First-principles data

formula, space group, system, theory, result
VReSTe3, "P3m1, #156", P = 3 GPa, r2SCAN+D3(BJ), average DOS within approximately ±0.2 eV of the Fermi level 0.896 states/eV per atom
SbVSe4, -, freestanding sheet, PBE, average DOS within approximately ±0.2 eV of the Fermi level 0.661 states/eV per atom; spin polarisation near the Fermi level 38.60 %; maximum local spin moment 1.136 μB